r²SCAN predicts that cerium replacing magnesium in orthorhombic MgZnO₂ in Pmc2₁, #26 (ordered phase of the alloy) has a distance between Ce and its nearest neighbor O in the +2 charge state of 2.14 Å, a Ce off-site displacement, q = +2 of 0.13 Å, a distance between Ce and its nearest neighbor O in the +1 charge state of 2.22 Å and a Ce off-site displacement, q = +1 of 0.07 Å.